First-principles data

Q: What does PBE0-D3(BJ)//ωB97X-D3(BJ) give for gaseous TiMeCl3 (name: trichloro(methyl)titanium) (remark: not checked against measurements)?
A: The ionisation energy (vertical) is 10.69 eV, the first adiabatic ionization energy is 9.79 eV, the vertical electron affinity (VEA) is 1.73 eV, the EA (adiabatic) is 2.25 eV and the vertical electron detachment energy of the anion is 2.68 eV.

Q: What does CCSD(T)//ωB97X-D3(BJ) give for gaseous Ga(NH3) (name: amminegallium) (remark: not checked against measurements)?
A: The ionisation energy (vertical) is 4.97 eV, the first adiabatic ionization energy is 4.97 eV, the AEA (anion consists of loosely bound fragments) is 0.12 eV and the VDE (anion optimizes to a loose complex of fragments) is 0.43 eV.

Q: What does PBE0-D3(BJ)//ωB97X-D3(BJ) give for gaseous Rh(Me-amd)(C2H4)2 (name: (N,N'-dimethylacetamidinato)bis(ethylene)rhodium) (remark: not checked against measurements)?
A: The ionisation energy (vertical) is 6.99 eV, the first adiabatic ionization energy is 6.56 eV, the EA (adiabatic) is 0.18 eV and the vertical electron detachment energy of the anion is 2.19 eV.

Q: What does r2SCAN-D4//ωB97X-D3(BJ) give for gaseous InMe(AsH3) (name: (arsine)(methyl)indium) (remark: not checked against measurements)?
A: The ionisation energy (vertical) is 7.04 eV, the first adiabatic ionization energy is 6.74 eV and the vertical electron affinity (VEA) is 0.23 eV.

Task: estimate the CCSD(T)//ωB97X-D3(BJ) result for gaseous Ni(CO)2(PH3) (name: dicarbonyl(phosphine)nickel) (remark: not checked against measurements; a large triples correction).
Answer: ionisation energy (vertical) 8.08 eV and first adiabatic ionization energy 7.49 eV

Task: estimate the ωB97M-V//ωB97X-D3(BJ) result for gaseous ZnCpCl (name: chloro(cyclopentadienyl)zinc) (remark: not checked against measurements).
Answer: ionisation energy (vertical) 9.12 eV, AIE (cation rearranges) 8.55 eV, adiabatic EA with rearrangement of the anion 0.60 eV and VDE of the rearranged anion 2.34 eV

Task: estimate the r2SCAN-D4//ωB97X-D3(BJ) result for gaseous HfCl2Br (name: bromodichlorohafnium) (remark: not checked against measurements).
Answer: ionisation energy (vertical) 8.01 eV, first adiabatic ionization energy 7.71 eV, vertical electron affinity (VEA) 1.11 eV, EA (adiabatic) 1.12 eV and vertical electron detachment energy of the anion 1.24 eV

Q: What does r2SCAN-D4//ωB97X-D3(BJ) give for gaseous ZnEt(NH2) (name: amido(ethyl)zinc) (remark: not checked against measurements)?
A: The ionisation energy (vertical) is 8.55 eV and the first adiabatic ionization energy is 8.46 eV.

Task: estimate the ωB97M-V//ωB97X-D3(BJ) result for gaseous TaH2Cl3 (name: trichlorodihydridotantalum) (remark: not checked against measurements).
Answer: ionisation energy (vertical) 10.72 eV, AIE (cation rearranges) 8.45 eV, vertical electron affinity (VEA) 1.60 eV, EA (adiabatic) 1.94 eV and vertical electron detachment energy of the anion 2.27 eV

Task: estimate the ωB97M-V//ωB97X-D3(BJ) result for gaseous GaH2Ph (name: dihydrido(phenyl)gallium) (remark: not checked against measurements).
Answer: ionisation energy (vertical) 9.22 eV, first adiabatic ionization energy 8.89 eV, vertical electron affinity (VEA) 0.18 eV, EA (adiabatic) 0.35 eV and vertical electron detachment energy of the anion 0.92 eV

Q: What does CCSD(T)//ωB97X-D3(BJ) give for gaseous La(SH) (name: (sulfanyl)lanthanum) (remark: not checked against measurements; not a one-electron transition, so may not be a spectrum's first strong band)?
A: The ionisation energy (vertical) is 5.70 eV.

Q: What does PBE0-D3(BJ)//ωB97X-D3(BJ) give for gaseous CuCl(PMe3) (name: chloro(trimethylphosphine)copper) (remark: not checked against measurements; the double hybrid and the other functionals disagree)?
A: The ionisation energy (vertical) is 8.61 eV and the first adiabatic ionization energy is 8.31 eV.